DFT results

Compound, System, Functional, Remark, Shortest Ni–C bond length [Å], Longest Ni–C bond [Å], min. Ni-O bond length (to surface) [Å], Distance from Ni to the farthest surface O atom bonded to it [Å], Vertical distance above the highest heavy atom of the adsorbate-free surface [Å]
hydroxylated α-Al2O3(0001) slab carrying 15.3 bridging OH groups per square nanometer of surface, "Ni atom (in C5H5Ni; bonded to 5 C, and to 3 O of the surface) of the adsorbed product of the step O-H* + NiCp2 → O-Ni(C5H5)* + CpH, surface coverage 0.73 nm⁻²", r2SCAN+rVV10, the product may have lower forms, 2.19, 2.22, 1.94, 2.11, 1.4